DFT results

Formula & Symmetry & Functional & Remark & Result \\
\hline
hexagonal SrAg$_3$Al$_2$ & P6/mmm & SevenNet-0 (machine-learned potential) & - & atomic volume 21 Å³/atom \\
tetragonal Au$_3$Bi & I4/mmm & DFT (PBEsol) & doubtful: the cell is unstable against strain in DFT & C$_{11}$ 114.9 GPa; C$_{12}$ 140.2 GPa; C$_{13}$ 112.8 GPa; C$_{33}$ 141.3 GPa; C$_{44}$ -11.99 GPa \\